## RuH3 in Pm-3m, on the lattice of FeH3
r²SCAN results
average nearest-neighbor distance ⟨d_NN⟩: 1.840 angstrom
mean Ru-site bond distance (CN = 12): 1.840 angstrom

## X2-Sc2SiO5, +1.5% (001) biaxial strain, out-of-plane dimension fixed
r²SCAN results
energy difference ΔE with respect to the unstrained lattice: 5.579 meV atom⁻¹
mean in-plane normal stress in the tension-positive convention: 5.394 GPa

## Ca4N2HBr in R-3m, on the lattice of Sr4N2HBr
LAK results
calculated direct gap E_g,dir: 2.805 eV

## Mg4Zn3O7 in R-3m, no. 166, -3% (0001) biaxial strain, out-of-plane dimension fixed
r²SCAN results
average nearest-neighbor distance ⟨d_NN⟩: 2.063 angstrom
d_min(Zn–first shell): 2.094 angstrom
maximum distance from Zn to its first-shell neighbors: 2.102 angstrom

## BaZrN2 in I-42d, no. 122
DFT-LDA results
harmonic mean of the directional hole effective masses: 0.891 m_0

## chalcopyrite CuGaTe2 in I-42d, no. 122, ε_[100] = +3%, uniaxial
GGA-PBEsol results
mean atomic volume: 27.0 Å3/atom

## Al5Sb3Se3 in Pmm2, no. 25
GGA-PBEsol results
frequency of the lowest Γ-point optical mode (negative values denote imaginary frequencies): 39.92 cm⁻¹

## AgZnNbO4 in I-4, no. 82, at the lattice parameters of AgZnVO4
r2SCAN50 results
calculated direct gap E_g,dir: 7.736 eV